DFT results

We ran PBEsol on r2SCAN geometries on manganese diffusing by the vacancy mechanism in NbC (niobium carbide) (Fm-3m, cubic) (substituting for Nb, as a complex with a vacant Nb site) (remark: not checked against measurements; the ideal crystal is unstable in this method) and found that its solute–vacancy binding energy (positive = attractive) is 0.18 eV.

When the breaking of the Si-O bond in a cluster model of SiO2, Si(OH)3-OSiH3, on reaction with H3PO4 in the aqueous phase (plus 6 explicit H2O, etchant conc. 1 M, proceeding associatively) is calculated with r2SCAN-D4/SMD//B3LYP-D4 (remark: this method missed its lab check), the Gibbs free energy of the reactant complex relative to the separated reactants at 25 °C is 11.7 kJ/mol, the G_rel of the 1st TS (forming Si–O bond, 25 °C, zero at separated reactants) is 52.3 kJ/mol, the G_rel of the 1st intermediate (adduct, T = 25 °C, referenced to separated reactants) is 44.6 kJ/mol, the Gibbs free energy change from the isolated reactants to transition state 3 (silicon–oxygen bond scission) at 25 °C is 67.4 kJ/mol and the ΔG(separated reactants → product complex) at 25 °C is 26.7 kJ/mol.